Simulation summary

r2SCAN meta-GGA run on BaCa2Ag2 intermetallic (Cmc21, no. 36) finished: mean Ba Bader volume = 34.4 Å^3, mean Ca Bader volume = 19.4 Å^3, mean Ag Bader volume = 47.8 Å^3
r2SCAN meta-GGA run on BaCaAg4In2 intermetallic (R-3m, no. 166) finished: mean Ba Bader volume = 30.6 Å^3, mean Ca Bader volume = 15.1 Å^3, mean Ag Bader volume = 26.8 Å^3, mean In Bader volume = 27.7 Å^3
r2SCAN meta-GGA run on niobium palladium phosphide NbPdP (Pnma, no. 62) finished: mean Nb Bader volume = 13.9 Å^3, mean Pd Bader volume = 15.2 Å^3, mean P Bader volume = 15.2 Å^3
r2SCAN meta-GGA run on MgFe5Rh6 intermetallic (Immm, no. 71) finished: mean Mg Bader volume = 4.8 Å^3, mean Fe Bader volume = 10.5 Å^3, mean Rh Bader volume = 17.6 Å^3
r2SCAN meta-GGA run on BaPdAuIn (R3m) finished: mean Ba Bader volume = 28.9 Å^3, mean Pd Bader volume = 25.5 Å^3, mean Au Bader volume = 29.3 Å^3, mean In Bader volume = 23.9 Å^3
r2SCAN+rVV10 run on barium manganese zinc phosphide BaMnZnP (P4/nmm, no. 129) finished: mean Ba Bader volume = 28.3 Å^3, mean Mn Bader volume = 12.6 Å^3, mean Zn Bader volume = 27.8 Å^3, mean P Bader volume = 26.6 Å^3
r2SCAN+rVV10 run on cesium nickel uranium sulfide CsNiUS3 (Cmcm, no. 63) finished: mean Cs Bader volume = 35.3 Å^3, mean Ni Bader volume = 13.0 Å^3, mean U Bader volume = 18.8 Å^3, mean S Bader volume = 27.8 Å^3
r2SCAN meta-GGA run on strontium chromium nitride Sr2CrN3 (Cmcm, no. 63) finished: mean Sr Bader volume = 18.2 Å^3, mean Cr Bader volume = 8.3 Å^3, mean N Bader volume = 17.6 Å^3
r2SCAN+U+rVV10 run on TlWH2Cl8 (P-1, no. 2) finished: mean Tl Bader volume = 30.8 Å^3, mean W Bader volume = 11.6 Å^3, mean H Bader volume = 3.4 Å^3, mean Cl Bader volume = 28.3 Å^3
r2SCAN meta-GGA run on vanadium nickel arsenide VNiAs (Pnma, no. 62) finished: mean V Bader volume = 10.7 Å^3, mean Ni Bader volume = 11.8 Å^3, mean As Bader volume = 17.3 Å^3
r2SCAN meta-GGA run on RbPbNpO6 (Imma) finished: mean Rb Bader volume = 31.7 Å^3, mean Pb Bader volume = 14.2 Å^3, mean Np Bader volume = 13.2 Å^3, mean O Bader volume = 17.0 Å^3
r2SCAN meta-GGA run on ScZrZnGa intermetallic (F-43m, no. 216) finished: mean Sc Bader volume = 11.8 Å^3, mean Zr Bader volume = 17.6 Å^3, mean Zn Bader volume = 20.4 Å^3, mean Ga Bader volume = 23.6 Å^3
r2SCAN meta-GGA run on MoPd3Pt3 (P63/m) finished: mean Mo Bader volume = 12.4 Å^3, mean Pd Bader volume = 14.5 Å^3, mean Pt Bader volume = 16.5 Å^3
r2SCAN+rVV10 run on C21H15FO (C2, no. 5) finished: mean C Bader volume = 10.7 Å^3, mean H Bader volume = 6.3 Å^3, mean O Bader volume = 15.8 Å^3, mean F Bader volume = 16.9 Å^3
r2SCAN meta-GGA run on Y3Ni3Cu intermetallic (Cmcm, no. 63) finished: mean Y Bader volume = 16.5 Å^3, mean Ni Bader volume = 20.4 Å^3, mean Cu Bader volume = 18.5 Å^3
r2SCAN meta-GGA run on zirconium cobalt silicide Zr2CoSi2 (C2/m, no. 12) finished: mean Zr Bader volume = 14.6 Å^3, mean Co Bader volume = 14.1 Å^3, mean Si Bader volume = 18.3 Å^3